Simulation summary

Q: What does DD-PBE0 on HSE06 geometries give for a manganese-on-gallium substitution in alpha-gallium nitride (charge +1, spin 3/2, about Cs symmetry, nucleus: Ga with 4 N at 1.93 to 2.00 Å, 3.16 Å from the atom with the most spin, mean of 2 alike)?
A: The ⁶⁹Ga nuclear quadrupole coupling eQV_zz/h is 16.1 MHz and the Voronoi spin population of the atom is 0.005 electrons.

Task: estimate the HSE06 result for a lithium-on-gallium substitution complexed with an interstitial hydrogen atom in beta-gallium oxide (charge +1, spin 1, on the Ga site with 4 O at a mean 1.84 Å, about Cs symmetry, nucleus: Ga with 4 O at 1.83 to 1.86 Å, 3.26 Å from the atom with the most spin, mean of 2 alike).
Answer: ⁶⁹Ga nuclear quadrupole coupling eQV_zz/h 17.7 MHz, η$_{Q}$ 0.82, Voronoi spin population of the atom -0.002 electrons, integrated s spin density inside the atomic PAW sphere -0.001 electrons, PAW-sphere p spin population of the atom -0.002 electrons and d-orbital spin population in the atom's PAW sphere 0.001 electrons